{"compound": "orthorhombic K2PdS2", "space_group": "Immm, No. 71", "method": "r2SCAN", "a-axis length [Å]": 3.615, "unit-cell edge length b [Å]": 7.143, "length of lattice vector c [Å]": 9.364, "mass per unit volume [g/cm3]": 3.417, "mean nearest-neighbor separation [Å]": 2.729, "minimum interatomic distance [Å]": 2.382}
{"compound": "hexagonal Y6Ni2LiCu3Al6", "space_group": "P-6, No. 174", "method": "PET-OMat-S (machine-learned potential)", "Hill-averaged shear modulus GH [GPa]": 31.98, "Hill Young's modulus EH [GPa]": 83.86, "maximum phonon frequency at Γ (simulation cell) [cm^-1]": 384.1, "energy of mixing ΔE_mix (reference states: Y3NiCu2Al3 and Y3NiLi2Al3, both in space group P-62m) [meV per atom]": -0.213, "Poisson's ratio (Hill)": 0.311, "vL (polycrystal) [km s⁻¹]": 4.897}
{"compound": "orthorhombic MoNi5", "space_group": "Cmmm, No. 65", "system": "Fe_Ni defect (site 3 of 3), 1/30 substitution", "method": "PBEsol", "near-Fermi-level density of states (DOS, window half-width ≈ 0.4 eV) [states/eV per atom]": 1.077, "electron spin polarization in an energy window around EF [%]": -6.31, "net spin magnetisation per cell [Bohr magnetons]": 2.519, "maximum site-projected spin moment [Bohr magnetons]": 1.954}
{"compound": "monoclinic Ga5As4Sb", "space_group": "Cm, No. 8", "system": "Al_Ga defect (site 2 of 5), 1/15 substitution", "method": "PBEsol", "remark": "doubtful", "substitution energy [eV]": -0.22}
{"compound": "orthorhombic Au4CuGa2", "space_group": "Pbam, No. 55", "system": "(010) facet, slab thickness = 12.0 Å", "method": "PBEsol", "work function Φ [eV]": 4.81}
{"compound": "cubic K2SBr6", "space_group": "Fm-3m, No. 225", "method": "PBEsol+D3(BJ)", "atomic volume [Å3/atom]": 27.4}
{"compound": "orthorhombic GaAlNAs", "space_group": "P2221, No. 17", "method": "LDA", "near-Fermi-level density of states (DOS, window half-width ≈ 0.4 eV) [states/eV per atom]": 0.168}
{"compound": "monoclinic Y2Sc3InN6", "space_group": "P2/m, No. 10", "system": "V_N⁰ defect (next to 2 Sc and 4 Y), supercell size: 24 atoms", "method": "HSE06", "calculated width of the largest electronic gap close to EF [eV]": 0.872, "calculated electronic gap between occupied and empty levels [eV]": 0.000}